Calculated properties

tetragonal Ti$_{4}$VN$_{4}$ (space group I4/m, tetragonal) / r²SCAN / net magnetization 0.16 μB/atom
rhombohedral erbium aluminum borate (ErAl$_{3}$(BO$_{3}$)$_{4}$) (space group R32, rhombohedral) / r²SCAN (remark: 4f moments left out) / net magnetization 0.00 μB/atom
hexagonal ThHg$_{2}$ (space group P6$_{3}$/mmc, hexagonal) / optB86b-vdW / net magnetization 0.00 μB/atom
orthorhombic Pr$_{3}$Mg$_{2}$Zn$_{9}$ (space group Immm, orthorhombic) / r2SCAN+rVV10 (remark: 4f moments left out) / net magnetization 0.00 μB/atom
In2Ga3As3S3 (space group Pmm2) / r2SCAN+rVV10 / net magnetization 0.00 μB/atom
orthorhombic stannous oxide (SnO) (space group Cmce, orthorhombic) / r2SCAN+rVV10 / net magnetization 0.00 μB/atom
monoclinic Ca$_{2}$LaFe$_{2}$GaO$_{8}$ (space group Pm, monoclinic) / r²SCAN / net magnetization 0.00 μB/atom
orthorhombic Y$_{12}$Cu$_{5}$Sn (space group Immm, orthorhombic) / r²SCAN / net magnetization 0.00 μB/atom
orthorhombic TiWRe (space group Cmcm, orthorhombic) / r²SCAN / net magnetization 0.00 μB/atom
rhombohedral ScPaS4 (space group No. 166) / r2SCANh / net magnetization 0.00 μB/atom
tetragonal CaLaSi$_{4}$ (space group I-4m2, tetragonal) / r²SCAN / net magnetization 0.00 μB/atom
Ca6N3IBr2 (space group P-3m1) / r²SCAN / net magnetization 0.00 μB/atom